Calculated properties

Crystal, Symmetry, Theory, Remark, Result
hexagonal Y2Ni2GeSi, P-6m2, PET-OMat-S (machine-learned potential), -, modulus of rigidity (Hill average) 28.20 GPa; Hill Young's modulus EH 76.15 GPa; elastic stiffness coefficient c11 171.8 GPa; elastic stiffness coefficient c12 90.06 GPa; elastic stiffness coefficient c13 89.06 GPa; elastic stiffness coefficient c33 73.09 GPa
Al5PAs3Sb, Imm2, AK13, -, calculated energy band gap 2.31 eV
monoclinic NaPS2, C2/c, PBEsol, -, calculated energy band gap 1.18 eV
Cu3PtNi2, P3m1, EAM (force field), without LO-TO splitting, highest Γ-point phonon frequency 296 cm^-1